With HSE06 hybrid DFT, we obtain for hexagonal Ta2ZrN3 (P63/mmc) a calculated band gap of 0.0 eV.

Calculations on trigonal ordered In0.25Al0.75P0.75As0.25 (P3m1) (in the unit cell of InAl3P3Sb) with r2SCAN meta-GGA yield a calculated band gap of 1.8 eV.

With HISS, we obtain for trigonal YSc3In2N6 (P3m1) a calculated band gap of 2.1 eV.

With HISS, we obtain for tetragonal AgSn2 (I4/mcm) a calculated band gap of 0.0 eV.

With sX-LDA, we obtain for trigonal ordered Ga0.5Al1.5NP (P3m1) a calculated band gap of 0.0 eV.

With DFT-LDA, we obtain for trigonal CuAu (P-3m1) (in the unit cell of PtAu) a calculated band gap of 0.0 eV.

Calculations on tetragonal Ti2CuSn (P4/mmm) with HSE06 hybrid DFT yield a calculated band gap of 0.0 eV.

With HSE06 hybrid DFT, we obtain for tetragonal ordered In0.25Ga0.25Al0.5N (P-42m) a calculated band gap of 3.1 eV.

Calculations on monoclinic CsInS2 (C2/c) (in the unit cell of CsGaS2) with GW (G0W0@HSE06) yield a calculated band gap of 4.5 eV.

With LDA (VWN), we obtain for triclinic InSb2Te (P-1) (-1.5% (010) biaxial strain) a calculated band gap of 0.0 eV.

Calculations on orthorhombic K2NaH2F (Cmcm) with HSE06 hybrid DFT yield a calculated band gap of 4.7 eV.

With HSE06 hybrid DFT, we obtain for B5Bi2As2Sb (R3m) (-1% biaxial strain in the (0001) plane) a calculated band gap of 0.9 eV.

With DD-r2SCANH, we obtain for tetragonal MgNaAgSnS4 (I-4) a calculated band gap of 3.3 eV.

Calculations on rhombohedral LuAlCO (R-3m) with HSE06 hybrid DFT yield a calculated band gap of 1.3 eV.

Calculations on Hf3S4Se2 (P3m1) with HSE06+D3(BJ) yield a calculated band gap of 1.4 eV.

With HSE06 hybrid DFT, we obtain for hexagonal BaAg2 (P6/mmm) a calculated band gap of 0.0 eV.

Calculations on tetragonal MnAl2Te4 (I-42m) with GW (G0W0@r2SCAN) yield a calculated band gap of 2.4 eV.

Calculations on trigonal MgCd2SSe2 (P3m1) with TASK yield a calculated band gap of 1.4 eV.

With GW (G0W0@r2SCAN), we obtain for LiScO2 (I41/amd) (on the lattice of LiAlO2) a calculated band gap of 5.6 eV.

With HSE06 hybrid DFT, we obtain for MgZn3Se2Te2 (P3m1) (at 2 GPa) a calculated band gap of 1.8 eV.

With PBEsol+DMFT, we obtain for cubic Pd3Ga (Pm-3m) a calculated band gap of 0.0 eV.

With DFT (PBEsol), we obtain for orthorhombic K2SrCdBiSb (I212121) (in the unit cell of K2CaCdBiSb) a calculated band gap of 0.5 eV.

Calculations on tetragonal Ca2LaSc (P4mm) (in the unit cell of Ca2LaY) with r2SCAN meta-GGA yield a calculated band gap of 0.0 eV.

With ωB97X, we obtain for rhombohedral Ba2LaTaO6 (R-3) (uniaxial [1-100] strain of +2.4%, laterally clamped) a calculated band gap of 10.1 eV.